PET-OMAD-S (machine-learned potential) predicts that Zr₅Ru (P4/mmm, No. 123) (remark: without LO-TO splitting) has a highest optical phonon frequency at Γ of 209 1/cm.
PBEsol gives Fe₄ZnGa (C2/m, No. 12) (remark: without LO-TO splitting) a highest optical phonon frequency at Γ of 300 1/cm.
r2SCAN gives CoNi₃ (R-3m, No. 166) (remark: without LO-TO splitting) a highest optical phonon frequency at Γ of 302 1/cm.
PBEsol predicts that MgY₄Te₅ (I4/m, No. 87) (remark: without LO-TO splitting) has a highest optical phonon frequency at Γ of 212 1/cm.
SevenNet-l3i5 (machine-learned potential) gives Ti₃Co₂Cu₃ (P-62m, No. 189) (remark: doubtful: it relaxed to a cell whose proportions differ from the given one's by over 8%; without LO-TO splitting) a highest optical phonon frequency at Γ of 251 1/cm.
rVV10 gives Hf₂VS₄Se₂ (C2/m, No. 12) (remark: without LO-TO splitting) a highest optical phonon frequency at Γ of 309 1/cm.
MACE-MPA-0 (machine-learned potential) gives Y₅RuAg₄ (P4/mmm, No. 123) (remark: without LO-TO splitting) a highest optical phonon frequency at Γ of 170 1/cm.
PBEsol predicts that Pd₄Te (P-42₁c, No. 114) (remark: without LO-TO splitting) has a highest optical phonon frequency at Γ of 229 1/cm.
PET-MAD-S 1.6 (machine-learned potential) gives Sr₂Ca₆Ir (Fm-3m, No. 225) (remark: without LO-TO splitting) a highest optical phonon frequency at Γ of 218 1/cm.
PBEsol predicts that Rh4CoGa5 (P4/mmm) (remark: without LO-TO splitting) has a highest optical phonon frequency at Γ of 252 1/cm.
PET-MAD-S 1.6 (machine-learned potential) gives Mg₂Ti₄CN (P-3m1, No. 164) (remark: without LO-TO splitting) a highest optical phonon frequency at Γ of 637 1/cm.
MACE-MPA-0 (machine-learned potential) gives Nb₂Mo (I4/mmm, No. 139) (remark: without LO-TO splitting) a highest optical phonon frequency at Γ of 222 1/cm.
PET-OMat-S (machine-learned potential) predicts that CdSnZn₂Te₄ (I-4, No. 82) (remark: without LO-TO splitting) has a highest optical phonon frequency at Γ of 160 1/cm.
PET-OMAD-S (machine-learned potential) predicts that Mg₄NbRh₅ (P4/mmm, No. 123) (remark: without LO-TO splitting) has a highest optical phonon frequency at Γ of 339 1/cm.
PBEsol gives MgY₂Rh₃ (P-3m1, No. 164) (remark: without LO-TO splitting) a highest optical phonon frequency at Γ of 265 1/cm.
PBEsol gives SrInP (P4/nmm) (remark: without LO-TO splitting) a highest optical phonon frequency at Γ of 318 1/cm.